Simulation summary

Crystal  Symmetry  System  Method  Remark  Result
Ga5Rh6Sc(010) slab  Cmmm, orthorhombic  film 12.8 angstroms in thickness  HISS  doubtful: it includes the strain energy of another functional's geometry  specific surface energy 1.69 J m⁻²
MgAuCu2  P4/mmm  neutral N interstitial, 32-atom cell  PBEsol  -  density of states within about 0.4 eV of the Fermi energy 0.318 states/eV per atom
Ag4Pd5(100) slab  I4/mmm, tetragonal  film 8.4 angstroms in thickness  HSE06  -  density of states within about 0.2 eV of the Fermi energy 0.435 states/eV per atom
InCu7O4  C2/m  -  r2SCAN  doubtful  b-axis lattice constant 6.001 Å
KNCO(11-20) slab  R3m, rhombohedral  film 6.2 angstroms in thickness  r2SCAN+rVV10  -  ionization potential (IP) 5.58 eV
ordered Cd0.25Zn0.75Se0.5Te0.5  R3m, rhombohedral  neutral Se vacancy defect (next to 4 Zn), 32 atoms per supercell, pure elements as reference  HSE06  -  formation energy 3.56 eV
Sn5Cr6NbGe  P-6m2, hexagonal  -  MACE-MPA-0 (machine-learned potential)  -  heat of formation 0.23 eV/atom
V3Ag4  Fmmm  -  r2SCAN  doubtful: the cells may differ in a second way, such as a distortion that only some of them made, so their differences needn't come from the stated change  density of states within about 0.4 eV of the Fermi energy 0.855 states/eV per atom
CsRbO2Cl  Cm  -  r2SCAN  -  cell volume per atom 29.4 Å3/atom
In3SbTe2 (IST)  P-3m1, trigonal  (10-10) slab, film 11.2 angstroms in thickness  HSE06  -  calculated band-gap energy 0.00 eV
CoZr2S4(010) slab  Cm, monoclinic  film 7.2 angstroms in thickness  HSE06  doubtful  calculated band-gap energy 0.59 eV
Co3NiO8  R-3m  sheet, 1 layer  HSE06  -  magnetization M 0.25 μ_B/atom